Calculated properties

[PET-OMat-S (machine-learned potential)] cubic antiperovskite Ba3NAs, uniaxially strained by -0.5% along [111]: energy relative to the unstrained cell = 0.149 meV/atom, uniaxial stress, positive in tension = -0.292 GPa
[PET-OMAD-S (machine-learned potential)] Sn2CdSe3 (P-3m1, no. 164) (remark: without LO-TO splitting): top optical phonon = 152 cm-1